According to AM05, the zinc lutetium aluminum telluride ZnLuAlTe4 [I-4, No. 82] (remark: doubtful: it includes the strain energy of another functional's geometry) has an energy of formation of -0.53 eV/atom.

According to WC, IrMn2Al3 [P4/mmm] (remark: doubtful: it includes the strain energy of another functional's geometry) has an energy of formation of -0.45 eV/atom.

At the DFT (LDA) level, intermetallic Ta3Ru2 [R-3m, No. 166] (remark: doubtful: it includes the strain energy of another functional's geometry) shows an energy of formation of 0.22 eV/atom.

At the PET-OMAD-S (machine-learned potential) level, Bi2GeTe4 [I-4m2, No. 119] shows an energy of formation of -0.05 eV/atom. In the lab, Bi2GeTe4 (R-3m) shows a formation enthalpy of -149.8 kJ/mol (298 K, EMF).

According to RPA@r2SCAN, zirconium(III) nitride [P6_3/mmc, No. 194] has an energy of formation of -1.72 eV/atom. Experiment gives ZrN (cubic, Fm-3m) a formation enthalpy of -368.2 kJ/mol (298 K).

According to DFT (PBEsol), the barium hafnium molybdenum oxide Ba2HfMoO6 [Fm-3m, No. 225] has an energy of formation of -3.00 eV/atom.

According to SevenNet-0 (machine-learned potential), intermetallic Co3Cu5 [Pmm2, No. 25] has an energy of formation of 0.08 eV/atom.

According to DFT (r2SCAN), nickel(III) phosphate [I4_1md, No. 109] has an energy of formation of -1.58 eV/atom.

According to SevenNet-0 (machine-learned potential), the beryllium manganese selenide BeMnSe2 [I-42d, No. 122] has an energy of formation of -0.57 eV/atom.

According to MS-B86bl, the yttrium scandium oxide YSc3O6 [R-3, No. 148] has an energy of formation of -3.40 eV/atom.

At the hybrid DFT (HSE06) level, C4Si3Ta [Amm2, No. 38] (remark: doubtful: it includes the strain energy of another functional's geometry) shows an energy of formation of 0.03 eV/atom.

At the WC level, the zinc aluminum tin nitride ZnAl2SnN4 [Cm, No. 8] (remark: doubtful: it includes the strain energy of another functional's geometry) shows an energy of formation of -0.86 eV/atom.